Formula  Symmetry  Functional  Lowest zone-centre optic mode frequency (negative when imaginary) [cm-1]
Ir$_{7}$Ag intermetallic  Fmm2  PET-OMat-S (machine-learned potential)  82.15